DFT results

Nb9B2N8 (space group P-6m2), (10-11)-oriented surface by r²SCAN → surface energy 2.67 J/m²
RbCu2NbSe2S2 (space group Ama2) by HSE → magnetic moment 0.00 μ_B/atom
Sc6As5Se (space group R3m) by r²SCAN → density ρ 4.84 g/cc, decomposition energy (negative if stable) 30 meV per atom, cohesive energy Ec 5.06 eV/atom, electronic DOS g(EF) 0.24 per eV per atom
CaLa2Pt3As3 (space group R-3c) by r²SCAN → magnetic moment 0.00 μ_B/atom
NaCaSbO4 (space group Pnma) by r²SCAN → B0 108 GPa
Cs2Hf11TaTe8 (space group Cmmm) by r2SCAN+rVV10 → density ρ 8.96 g/cc, decomposition energy (negative if stable) 6 meV per atom, cohesive energy Ec 5.44 eV/atom, electronic DOS g(EF) 0.48 per eV per atom
Cs3Cu2Cl5 (space group Pnma) by DD-r2SCANH with spin-orbit coupling → theoretical E_gap 6.09 eV
Sr21Sm2O24 (space group P2/m) by r²SCAN → average volume per atom 17.3 Å^3/atom
Li5Y5Al4Si2P4N20 (space group I-4) by HSE → theoretical E_gap 4.87 eV
Na2ScInSe4 (space group P2/m) by r²SCAN → modulus of rigidity (G) 28 GPa, E 69 GPa
kesterite Ag2ZnSiSe4 by HSE → theoretical E_gap 1.98 eV
Cr5S8 (space group C2/m) by r²SCAN (remark: the magnetic order is undecided) → largest local moment 2.73 Bohr magnetons, volume magnetization μ0M 0.64 T, magnitude of the spin polarisation P at the Fermi energy 100 %, energy of the lowest non-ferromagnetic order relative to the ferromagnetic state 1 meV per magnetic atom
MgSi5P2 (space group P-4m2) by G₀W₀@r2SCAN → theoretical minimum direct band gap (G0W0+SOC) 1.12 eV, theoretical G₀W₀+SOC gap difference Eg(direct) − Eg(fundamental) 0.00 eV
ZnBeScAlO5 (space group Pbam), (011) surface by r²SCAN → surface energy 1.49 J/m²
Ca7PbNb8F48 (space group R3m) by r²SCAN → average volume per atom 19.0 Å^3/atom
La3Sb5O12 (space group I-43m) by HSE → theoretical minimum vertical gap between the valence and conduction bands 4.31 eV